First-principles data

Formula & Space group & measured & Method & Theoretical smallest direct gap [eV] \\
\hline
lanthanum oxide (La2O3) & Pnma & La2O3 (C-form, Ia-3): optical gap 5.6 eV (film, onset of strong absorption, UV absorption edge) & WC & 2.620 \\